Computed values

| Formula | Symmetry | Case | Functional | Result |
|---|---|---|---|---|
| YIrBi | F-43m | - | r²SCAN | net spin moment 0.0 Bohr magnetons per atom |
| BaNi2Si | P63/mmc | - | GGA-PBEsol | bulk resistivity at room temperature 23 uOhm cm |
| K2NaP | F-43m | temperature: 600, doping: 21 | a relaxation time of 10 fs in r2SCAN with spin-orbit coupling | power factor S²σ at optimal electron doping at 600 K for a relaxation time of 10 fs 4.8 μW/(cm K²); power factor S²σ at optimal hole doping at 600 K for a relaxation time of 10 fs 48.8 μW/(cm K²) |
| CaPd2As2 | I4/mmm | - | r2SCAN+rVV10 | principal EFG component Vzz at As 11.85 10²¹ V/m²; As quadrupolar asymmetry parameter ηQ 0.00; ν_NQR(⁷⁵As) 44.5 MHz; nuclear quadrupole coupling constant (NQCC) of ⁷⁵As 89.1 MHz |